| Crystal | Symmetry | Case | Functional | Remark | Result |
|---|---|---|---|---|---|
| Sc4ZnAl3(11-26) | R-3m | - | DFT-r2SCAN | perhaps lowered by a distortion | γ_surf 1.58 J m⁻² |
| CsAlO2 (cesium aluminate) | Fd-3m | - | an optimally tuned hybrid (PBE-based, with a spin-orbit correction) | - | theoretical difference between the minimum direct gap and the fundamental gap with the optimally tuned hybrid functional 0.00 eV |
| AgCuGa2O4 | P-6m2 | - | DFT-HSE06 | - | theoretical band-gap energy 1.63 eV |
| Mg3ZnTe4 | P-43m | temperature: 300 | DFT-HSE06 | - | c-axis κl at T = 300 K obtained by solving the BTE at the HSE06 level 11.29 W/mK |